ordered Mg0.1875Cd0.0625Zn0.75S (space group #217) by r²SCAN => density 3.76 g/cm³, energy above competing phases 18 meV/atom, cohesive energy 3.29 eV/atom
Mg3Si2 (space group #127) by revTPSS => density 2.25 g/cm³, states at Fermi level 0.25 per eV per atom
MoZn7 (space group #225), (100) face, slab: large by BEEF-vdW, on RPBE's structures => adsorption energy of H by BEEF-vdW -0.34 eV
VFe2B4 (space group #71) by r²SCAN => bulk modulus 243 GPa
PdAl6 (space group #63) by r²SCAN => energy of formation -0.18 eV/atom
SrPdIn (space group #62) by r²SCAN+rVV10 => elongation of the equilibrium shape 1.05, flatness of the equilibrium shape 1.11, share of the equilibrium shape on its main form of face 36 %, mean surface energy of the equilibrium shape 0.89 J/m², formation energy of a 5 nm particle -0.540 eV per atom, sphericity of the equilibrium shape 0.94
Mg4VO5 (space group #12) by r²SCAN+rVV10 (remark: or more) => hole mass in the heaviest direction 50 mₑ
Mn5Co3 (space group Cmmm) by r²SCAN => largest atomic moment 3.41 μB, magnetisation 1.67 T, size of the spin polarisation at Fermi level 87 %
MgSc2Te4 (space group C2/m) by the study of doping limits (r²SCAN, against HSE06's band edges) => p-type doping limit above the valence-band top 0.18 eV, n-type doping limit below the conduction-band bottom 0.13 eV
Zr4CuN2 (space group Cmcm) by r²SCAN => shear modulus 104 GPa, Young's modulus 261 GPa
NASICON-type NaTi2(AsO4)3 by r²SCAN => density 3.52 g/cm³, energy above competing phases -11 meV/atom, cohesive energy 5.02 eV/atom
BaRhZn3 (space group #74), (100) face by r²SCAN+rVV10 => surface energy 1.06 J/m2
AgNb2Te4 (space group #12) by r²SCAN+rVV10 => net moment 0.00 μB/atom
UMoC2 (space group #62) by r²SCAN => density 11.72 g/cm³, energy above competing phases -113 meV/atom, cohesive energy 6.96 eV/atom, states at Fermi level 0.61 per eV per atom
AgHg2GaS4 (space group #121), (001) face by HSE06, as a correction to r²SCAN+rVV10 => ionisation energy by HSE06 5.95 eV, electron affinity by HSE06 4.73 eV
Mg15TaSi16O48 (space group #8), (010) face by r²SCAN => surface energy 0.51 J/m2
NbNiOs (space group #38) by r²SCAN => energy of formation -0.17 eV/atom
Er3PdGe3 (space group #12) by r²SCAN (remark: 4f moments left out) => net moment 0.00 μB/atom
Ca7MgTi8O24 (space group I-4m2) by HSE06 => net moment 0.00 μB/atom
YSbSe3 (space group #160) by rev-vdW-DF2 => net moment 0.00 μB/atom
Y3Fe4GaO12 (space group #122), (100) face by r²SCAN+U (remark: may be polar) => surface energy 1.47 J/m2
CaMgF4 (space group #14), (210) face by r²SCAN => surface energy 0.60 J/m2
Ta5Ga3 (space group #140), (001) face by r²SCAN => surface energy 2.38 J/m2
La4Pb3 (space group #220), (321) face by PBEsol => surface energy 0.94 J/m2